PbTe (space group Fm-3m, #225), (100) surface plane, bulk cleaved between layers separated by 3.27 Å, 16.3 Å slab with Pb and Te in each terminating layer, 1×1 in-plane cell, outermost Te after relaxation / r2SCAN / outward displacement from the ideal bulk position -0.02 angstrom / lateral displacement relative to the bulk-terminated position 0.00 angstrom / QTAIM atomic charge -0.77 e / shortest tellurium-lead distance 3.144 angstrom